Compound	Case	Functional	Remark	Layer-resolved ECoN, cation layer 1 from the positive (P+) polar surface	Layer-resolved ECoN, cation layer 2 from the positive (P+) polar surface	Layer-resolved ECoN, cation layer 3 from the positive (P+) polar surface	Layer-resolved ECoN, cation layer 4 from the positive (P+) polar surface	Layer-resolved ECoN, cation layer 5 from the positive (P+) polar surface	Layer-resolved ECoN, cation layer 6 from the positive (P+) polar surface
slab model of the orthorhombic Pca21 Hf0.5Zr0.5O2 (101) surface (free-standing, 8 cation layers)	polar axis c, Hf and Zr in alternate planes, with 3 NH3 taken up on each face per 37 Å² cell	r2SCAN+rVV10	not checked against measurements; it may have no barrier to the lower form; only metastable	6.2	6.6	6.6	6.6	6.5	6.5